First-principles data

Co4Al2InGe (Pmmm) by PBEsol => mixing enthalpy with respect to Pmmm Co4Al3Ge and Pmmm Co4In3Ge 34.95 meV/atom, Poisson's ratio from the Hill-averaged bulk and shear moduli 0.295, longitudinal wave velocity of the polycrystalline aggregate 6.019 km/s, vt (polycrystal) 3.247 km/s, ΘD (elastic) 467.9 K